DFT results

HSE gives As_N in wurtzite AlN (net spin moment: 1 μB for charge +3, 2 μB for charge +2) (remark: the spin is unsure; a lower electronic state was found; such energies were too low in their lab check) an Eem^vert (e⁻ capture, initial q = +3) of 2.54 eV and a vertical photoionization energy for hole emission from charge state +3 of 3.05 eV.